Computed values

r2SCAN+rVV10 run on a free-standing (011) film of 8 cation layers cut from polar orthorhombic (Pca21) HfO2, polar axis c, with 1 × (3 O replaced by 2 N) on each face per 37 Å² cell (remark: not checked against measurements) finished: polar displacement ratio u_mid/u_bulk (mid-film component along u_bulk) = 49 %, magnitude of the cation off-centring relative to the anions, parallel to the surface, at the centre of the film = 0.188 angstrom, out-of-plane cation displacement relative to the anions at the slab centre (towards the positive face) = 0.019 angstrom
transition-state theory with Eckart tunneling on PW6B95-D3(BJ)//ωB97X-D3(BJ) run on Mo(CH3O)F5 + CH3OH → Mo(CH3O)2F4 + HF (gas-phase protonolysis) (remark: the same calculation in ωB97M-V missed its lab check on rates) finished: log10 of the high-pressure-limit rate constant (cm³ molecule⁻¹ s⁻¹) at 100 °C = -21.4, log10 of the high-pressure-limit rate constant (cm³ molecule⁻¹ s⁻¹) at 200 °C = -20.1, log10 of the high-pressure-limit rate constant (cm³ molecule⁻¹ s⁻¹) at 300 °C = -19.3, log10 of the high-pressure-limit rate constant (cm³ molecule⁻¹ s⁻¹) at 400 °C = -18.7
RPBE//r2SCAN+rVV10 run on Si(100)-(2×1):H with one H per dimer atom, etch step (*Si)2SiBr2 → the surface without it + SiBr2(g) (SiBr2 leaving; once the site has reacted with 1 HBr), A_cell = 1.18 nm² (remark: r2SCAN+rVV10 missed its lab check on barriers; a lower path may exist; the saddle covers only part of the step) finished: activation energy = 2.00 eV, max(E_later − E_earlier) over all pairs of states on the reaction pathway, desorption included = 2.00 eV
r2SCAN+rVV10//rev-vdW-DF2 run on AlH(dmap) adsorbed on Al-terminated NiAl(100), dmap: 1-dimethylamino-2-propoxide (remark: the same calculation in rev-vdW-DF2 missed its lab check) finished: formation energy relative to Al(s), CH4(g), H2O(g), NH3(g) and H2(g) = 1.45 eV
r2SCAN run on amorphous gallium-zinc oxide (1:5 Ga:Zn), O atom (bonded to 1 Ga and 2 Zn; 3.11 Å from the defect) at interstitial H (charge +1; as a hydroxyl; nearest metals Zn at 2.4 Å, Zn at 2.5 Å, Zn at 2.5 Å, Zn at 2.6 Å and Zn at 2.6 Å) (remark: such values missed their lab check; a learned potential made the glass) finished: C_Q (e²qQ/h) of ¹⁷O = 5.97 MHz, ηQ = 0.43
rev-vdW-DF2 run on bare Ni(111) substrate, ordered monolayer of the alkyne C12H5F17 (R-C≡CH → RCC* + ½ H2, R = 1H,1H,2H,2H-perfluorodecyl), 2.75 molecules/nm², 1 per cell (remark: this kind of calculation missed its lab check; such tilts were far too large) finished: chain tilt with respect to the substrate normal = 42 deg
HISS run on ordered Hf0.5Zr0.5O2 [No. 7], complex formed by W replacing Hf and H at an interstitial site, M_tot = 0 μ_B at q = +3, M_tot = 1 μ_B at q = +2 (remark: the pair isn't bound at some charges; such barriers missed their lab check, and real ones can be far lower) finished: activation barrier for capture of an electron at charge +3, Marcus model = 1.07 eV
rev-vdW-DF2 run on gaseous Mg(thf)(C5H5)2, from the C2/c crystal, 2 f.u. per primitive cell finished: permanent dipole moment = 6.13 D, lowest harmonic frequency = 2 cm-1, average Mg–O bond length = 2.109 angstrom, average Mg–C bond length = 2.427 angstrom
r2SCAN on HSE06 geometries run on 4H-silicon carbide [No. 186], complex formed by Mg replacing Si and vanadium replacing Si, 4H polytype, charge 0, spin 1/2, on the hexagonal site of Si and the quasi-cubic site of Si, about C1 symmetry, nucleus: C with 3 Si at 1.82 to 1.83 Å and 1 Mg at 2.08 Å, 3.43 Å from the atom with the most spin (remark: in a test radical the isotropic part was over 25% off the all-electron value) finished: ¹³C isotropic hyperfine parameter a_iso = 23.2 MHz, ¹³C anisotropic hyperfine parameter b (A∥ = a + 2b) = 16.3 MHz
ωB97M-V//ωB97X-D3(BJ) run on the gas-phase addition Ta((CH3)3CN)(N(CH3)2)3 + Si2H6 → Ta(SiH3NC(CH3)3)(N(CH3)2)3(SiH3) (remark: not checked against measurements) finished: enthalpy change of the reaction at 298 K = -28.7 kJ mol⁻¹, Gibbs free energy of reaction at 100 °C and 1 bar = 45.1 kJ mol⁻¹, Gibbs free energy of reaction at 200 °C and 1 bar = 64.4 kJ mol⁻¹, Gibbs free energy of reaction at 300 °C and 1 bar = 83.4 kJ mol⁻¹, Gibbs free energy of reaction at 400 °C and 1 bar = 102.2 kJ mol⁻¹
DD-r2SCAN run on rhombohedral lanthanum aluminate, complex formed by N replacing O and Si replacing Al, global-minimum configuration found for each charge state (remark: rough, as the host's stress is far from linear; not checked against measurements) finished: dε(+1/0)/dP, referenced to the VBM = -4 meV/GPa, pressure derivative of the (+1/0) level depth below the conduction-band minimum = -5 meV/GPa
r2SCAN with HSE06 band edges run on bixbyite In2O3 [Ia-3], interstitial Cu, in the growth that favours it most, with chemical potentials relative to the elements of 0 eV for Cu (remark: a lower state may be missing; an unsure finite-size correction; not checked against measurements) finished: E_form at the VBM (q = +3) = -2.12 eV
HSE06-D3(BJ)//r2SCAN+rVV10 run on H-terminated Si0.5Ge0.5(100)-(2×1) with one H per dimer atom, etch step (*Ge)2(*SiH)Ge(OH) + H2O(g) + H2O(g) → (*Ge)(*SiH)Ge(OH)2 + *GeH + H2O(g) (H2O breaking the Ge-Ge back bond, with a second H2O as the proton's relay), A_cell = 1.22 nm² (remark: r2SCAN+rVV10 missed its lab check on barriers; one random arrangement of the alloy) finished: ΔE‡ relative to the adsorbed reactants = 2.04 eV, TS energy relative to isolated reactants = 1.13 eV, backward activation energy Ea,b (adsorbed products as reference) = 1.08 eV
r2SCAN+rVV10 run on zinc-blende Al0.75Sc0.25N co-doped with 4.17% Hf on the cation sublattice and 4.17% C on the anion sublattice, stress-free, Al34Sc12Hf2C2N46 SQS supercell, one configuration finished: unit-cell volume per cation site = 23.12 Å3
r2SCAN ΔSCF on r2SCAN+rVV10 geometries run on clean InP(110), surface P atom (bonded to 3 In, and to Mo of the adsorbate; 0.3 Å below the adsorbate-free surface's top heavy atom) beside intact adsorbed MoO2Cl2, θ = 0.68 nm⁻² (remark: its lab check passed, but had no case like this) finished: EB(P 2p3/2) (adsorbate-free surface E_vac = 0, calibrated to one experimental line) = 133.74 eV, phosphorus 2p3/2 core-electron binding energy shift (ΔCEBE) from the same level in the substrate = 0.42 eV, P 2p3/2 initial-state shift vs. the substrate line = 0.33 eV, final-state contribution to the P 2p3/2 core-level shift relative to the substrate peak = 0.09 eV
r2SCAN on r2SCAN+rVV10 geometries run on GeSe2 (amorphous), reaction Se-Se + HBr → Se-Br + H-Se of one molecule with one Se-Se bond, at one 2.36 Å bond picked as typical, with the attacked Se bonded to 1 Ge and 1 Se, and the leaving Se to 1 Se and 1 Ge at an angle of 101° to the bond (remark: barely checked against measurements; a learned potential made the glass; other bonds change too; probably about 0.2 eV too low, to judge by coupled cluster on molecules) finished: TS energy (relative to the isolated molecule and bare glass) = 1.37 eV, transition-state energy above the molecule's lowest state beside the bond = 1.30 eV
ωB97M-V//ωB97X-D3(BJ) run on gaseous Co(OOH)Cl finished: ground-state spin degeneracy 2S+1 = 4
DD-PBE0 on HSE06 geometries run on monoclinic zirconia [No. 14], complex formed by Ga replacing Zr and Nb replacing Zr, charge -1, spin 1/2, about C1 symmetry, nucleus: O with 1 Nb at 2.13 Å and 3 Zr at 2.16 to 2.28 Å, 2.13 Å from the atom with the most spin finished: a_iso(¹⁷O) = 0.83 MHz, axial component of the ¹⁷O hyperfine tensor, (A∥ − A_iso)/2 = -2.66 MHz, ¹⁷O quadrupolar coupling constant CQ = 1.12 MHz, Voronoi atomic spin population ρ = 0.024 electrons
LDA run on Ca-substituted wurtzite ZnO (8.33% cation-site substitution), (0001) epitaxial film, biaxial strain of +1%, alloy modelled by one Zn44Ca4O48 SQS, spatially uniform P reversal passing through hexagonal BN-like layers (remark: the same calculation in r2SCAN+rVV10 missed its lab check; real films switch at far lower fields) finished: ideal coercive field from the steepest point of the switching energy profile, forward = 23.1 MV/cm, ideal coercive field from the steepest point of the switching energy profile, backward = 23.1 MV/cm
PBEsol run on Ti-substituted HfO2 with the tetragonal P42/nmc structure and an Ti cation fraction of 6.25%, on a (111) polar-phase template at -2% epitaxial strain, in its own energetically favored orientation, one Hf30Ti2O64 quasirandom configuration (remark: the same calculation in r2SCAN+rVV10 missed its lab check; the tetragonal cell is distorted, and is tetragonal only on average) finished: energy relative to the polar o-phase (Pca2_1) film = 14.0 meV per formula unit
r2SCAN with HSE06 band edges + a polaron self-interaction correction run on zirconium silicate [No. 141], Be replacing Si, growth conditions chosen to minimise the dopant's formation energy, chemical potentials of -4.85 eV (Be) and -7.11 eV (Si) referenced to the elements (remark: not checked against measurements) finished: E_form at the VBM (q = -1) = 5.15 eV
rev-vdW-DF2 run on bilayer of H-WSTe (S-W-Te from the bottom) in AbA CbC stacking, bottom-up stacking notation, uppercase anions (remark: not checked against measurements; sensitive to the choice of valence shells) finished: ΔE relative to AbA BaB stacking = 29.60 meV per unit cell, interlayer gap Δz between the interfacial atomic planes = 3.346 angstrom
DD-PBE0 on HSE06 geometries run on 2H-aluminum nitride, complex formed by C replacing N and Hf replacing Al, charge +1, spin 1/2, about C3v symmetry, nucleus: Al with 4 N at 1.89 to 1.90 Å, 2.87 Å from the atom with the most spin (remark: the isotropic part lacks core polarization) finished: isotropic ²⁷Al HFCC = 7.42 MHz, ²⁷Al dipolar hyperfine coupling b (A∥ = a_iso + 2b) = 0.34 MHz
PBEsol on HSE06 geometries run on zinc-blende GaAs [F-43m], N on As's site next to Sn on Ga's site, charge 0, spin 1/2, about C3v symmetry, nucleus: Ga with 4 As at 2.45 to 2.47 Å, 5.95 Å from the atom with the most spin, mean of 3 alike (remark: a mean over unlike nuclei or directions) finished: Voronoi atomic spin population ρ = 0.007 electrons